{"compound": "CaMg2ZnBi2N6", "space_group": "P1", "method": "PBEsol", "mean atomic volume [A^3/atom]": 15.0}